DFT results

GeSb2S4 (#166), -0.5% equibiaxial strain in (0001) by r2SCAN => N(E) within ~0.2 eV of EF 0.342 states/eV per atom
dhcp metallic silver by optB88-vdW => N(E) within ~0.2 eV of EF 0.279 states/eV per atom, Fermi velocity averaged over the Fermi surface 13.55 10⁵ m/s
CaZn2NSb (#47), at a pressure of 4.5 GPa by LDA => N(E) within ~0.2 eV of EF 0.272 states/eV per atom
C15 ZrZn2 (#227) by PW91 => N(E) within ~0.2 eV of EF 1.277 states/eV per atom
ordered Al0.5In0.5As (#164) by rVV10 => N(E) within ~0.2 eV of EF 0.454 states/eV per atom
SrZn2Ge2 (I4/mmm), at 0.5 GPa by PBEsol => N(E) within ~0.2 eV of EF 0.236 states/eV per atom
ordered Ba0.5Sr0.5RuO3 (#44), at a pressure of 5 GPa by r2SCAN => N(E) within ~0.2 eV of EF 0.239 states/eV per atom, spin polarisation near the Fermi level -91.96 %, highest spin magnetic moment among all atomic sites 1.406 μ_B
Sn3Sb2 (#224) by PBEsol (remark: doubtful: the k-mesh, or the interpolation on it, may be too coarse) => N(E) within ~0.2 eV of EF 0.309 states/eV per atom
La2Fe3AuSi4 (P-4m2) by LDA (remark: not the ground state; doubtful) => N(E) within ~0.2 eV of EF 0.698 states/eV per atom, highest spin magnetic moment among all atomic sites 1.048 μ_B
Si4C (#8), -0.5% equibiaxial strain in (0001) by PBEsol => N(E) within ~0.2 eV of EF 0.157 states/eV per atom, energy difference ΔE with respect to the unstrained lattice 0.401 meV/atom, ⟨σ∥⟩ (tension positive) -0.692 GPa
SnGe2Si5 (P3m1), at 4 GPa by PBEsol => N(E) within ~0.2 eV of EF 0.130 states/eV per atom
SrSnSi2 (#123), at a pressure of 0.5 GPa by PBE => N(E) within ~0.2 eV of EF 0.400 states/eV per atom
Fe2CoNi (#156) by AM05 => N(E) within ~0.2 eV of EF 1.799 states/eV per atom, Fermi velocity averaged over the Fermi surface 2.097 10⁵ m/s
Ti3AlB (#221) by MS2 => N(E) within ~0.2 eV of EF 0.571 states/eV per atom
MgCu3O4 (#8), at a pressure of 5 GPa by PBEsol => N(E) within ~0.2 eV of EF 0.906 states/eV per atom
Au3Sn2Cu2Al2 (#156) by WC => N(E) within ~0.2 eV of EF 0.319 states/eV per atom
cubic Laves phase ZrW2, uniaxial [111] strain of +1.2% by PW91 => N(E) within ~0.2 eV of EF 0.470 states/eV per atom, energy difference ΔE with respect to the unstrained lattice 1.977 meV/atom, uniaxial stress (tension positive) 2.891 GPa
trizinc diarsenide (Zn3As2) (#224), at a pressure of 1.5 GPa by PBEsol (remark: doubtful) => N(E) within ~0.2 eV of EF 0.164 states/eV per atom
ZrVSe2Te2, two-dimensional structure by PBEsol (remark: doubtful) => N(E) within ~0.2 eV of EF 0.561 states/eV per atom
cubic Laves phase YCo2 (Fd-3m) by PBEsol => N(E) within ~0.2 eV of EF 1.330 states/eV per atom, spin polarisation near the Fermi level -42.60 %, highest spin magnetic moment among all atomic sites 0.985 μ_B
TiNiGe2Si2 (#5), at a pressure of 20 GPa by PBEsol => N(E) within ~0.2 eV of EF 0.537 states/eV per atom
Ti5Al2C3 (#166) by PBE => N(E) within ~0.2 eV of EF 0.308 states/eV per atom
Mn6AlBSb (P-6) by PBE => N(E) within ~0.2 eV of EF 0.987 states/eV per atom, spin polarisation near the Fermi level 33.22 %, highest spin magnetic moment among all atomic sites 2.453 μ_B
NbMoAs2 (#187), strained +2.4% in shear between [1-100] and [11-20] by PBEsol => N(E) within ~0.2 eV of EF 0.702 states/eV per atom, energy difference ΔE with respect to the unstrained lattice 1.917 meV/atom, τ 1.587 GPa
Ag2Ga2Se3Te (P3m1), on the lattice of In2Ga2Se3Te by PBE+D3(BJ) => N(E) within ~0.2 eV of EF 0.733 states/eV per atom
cubic perovskite SrNbO3 (#221) by PBE => N(E) within ~0.2 eV of EF 0.249 states/eV per atom
IrCoAl2 (P4/mmm) by SCAN => N(E) within ~0.2 eV of EF 0.216 states/eV per atom, Fermi velocity averaged over the Fermi surface 6.485 10⁵ m/s, spin polarisation near the Fermi level 33.99 %, highest spin magnetic moment among all atomic sites 0.639 μ_B
full-Heusler TiFe2Sn by PBEsol (remark: doubtful) => N(E) within ~0.2 eV of EF 0.137 states/eV per atom
Hg2STe (R3m), +1.5% uniaxial strain along [11-20] by PBEsol => N(E) within ~0.2 eV of EF 0.072 states/eV per atom
MgPt (#198), -1% equibiaxial strain in (001) by SCAN => N(E) within ~0.2 eV of EF 0.381 states/eV per atom
Ta2Nb2Mo2C3 (#12), +3% (001) biaxial strain, out-of-plane dimension fixed by PBEsol => N(E) within ~0.2 eV of EF 0.408 states/eV per atom, energy difference ΔE with respect to the unstrained lattice 41.10 meV/atom, ⟨σ∥⟩ (tension positive) 15.95 GPa
ThPt2 (Fd-3m) by r²SCAN+rVV10 => N(E) within ~0.2 eV of EF 0.763 states/eV per atom